Calculated properties

r²SCAN+rVV10 with HSE06 band edges run on Ag2Ga2TeSe3 (C2), Mg on Ga's site, in the growth that favours it most finished: midgap formation energy = 0.66 eV
r²SCAN+rVV10 run on chalcopyrite-type ZnSnSb2, neutral V_Sn, Sn-rich growth conditions (remark: ends as Sb on Sn's site beside a vacancy of Sb) finished: formation enthalpy = 1.62 eV
r2SCAN meta-GGA run on L21 Ni2TiIn, (111) facet, Ti-terminated, with Ni beneath finished: WF = 3.13 eV
HSE06 hybrid DFT run on Nb2Ir2InSb (I-42d), (101) facet, Ir-terminated, with NbSb beneath, from the bulk band edges finished: electron affinity (EA) = 3.59 eV
r2SCAN meta-GGA run on CaRh2Ge2 (I4/mmm), (103) facet, Rh-terminated, with Ge beneath finished: surface energy = 1.22 J m⁻²
r²SCAN with HSE06 band edges run on 3R-CuAlO2, V_O, under the most favorable growth conditions for the defect (remark: further charges may be stable) finished: formation energy (charge +2, Fermi level at VBM) = 2.73 eV, formation energy (charge +1, Fermi level at VBM) = 3.23 eV, formation energy (charge 0, Fermi level at VBM) = 4.33 eV
RPA+ on r²SCAN's orbitals run on wurtzite AlN, H_i migration, q = -1 (remark: this method missed its lab check) finished: activation energy for migration along [0 0 1] = 1.87 eV
r2SCAN meta-GGA run on chalcopyrite AgAlSe2 finished: energy above hull (E_hull) = 0.0 meV atom⁻¹, cohesive energy of the solid = 3.62 eV per atom, ρ = 4.94 g/cm^3 [expt.: density = 5.07 g/cm³ (chalcopyrite, X-ray)]